Simulation summary

[HSE06 ΔSCF on r2SCAN+rVV10 geometries] bare, unpassivated amorphous Al2O3, C atom (bonded to H and 2 C; one of 5 alike) of intact adsorbed aniline, coverage 0.90 per nm² (remark: one small patch, and a learned potential made the glass): C 1s core-level binding energy (CLBE, from the surface's pre-adsorption vacuum level, aligned to one measured peak) = 290.92 eV
[HSE06 ΔSCF on r2SCAN+rVV10 geometries] amorphous SiO2 bearing 4.1 fluorine atoms per square nanometer, C atom (in C8H24MoN4; bonded to 3 H and N; one of 8 alike) of reacted Mo(NMe2)4 (inserted into a surface Si-O bond), coverage 0.69 per nm² (remark: its lab check passed, but had no case like this; one small patch, and a learned potential made the glass; the surface is metastable, as it has a lower form; other products may be lower): C 1s core-level binding energy (CLBE, from the surface's pre-adsorption vacuum level, aligned to one measured peak) = 290.63 eV
[r2SCAN ΔSCF on r2SCAN+rVV10 geometries] HfO2(001) (monoclinic, hydroxylated, bridging OH at 7.6 nm⁻²), C atom (in C5HF6O2; bonded to H and 2 C) of reacted hexafluoroacetylacetone (enol) (split into C5HF6O2 (on Hf) and H (on O)), coverage 0.95 per nm² (remark: its lab check passed, but had no case like this; other products may be lower): C 1s core-level binding energy (CLBE, from the surface's pre-adsorption vacuum level, aligned to one measured peak) = 289.82 eV
[HSE06 ΔSCF on r2SCAN+rVV10 geometries] a-InGaZnO4 (6.9 OH/nm²), C atom (bonded to 2 H, N and C; C-N 1.45 Å, C-C 1.53 Å; one of 2 alike) of intact adsorbed SiH2(NEt2)2, coverage 0.43 per nm² (remark: its lab check passed, but had no case like this; one small patch, and a learned potential made the glass; the surface is metastable, as it has a lower form; at best metastable, as a reacted form is lower; a bond of the surface opens): C 1s core-level binding energy (CLBE, from the surface's pre-adsorption vacuum level, aligned to one measured peak) = 290.26 eV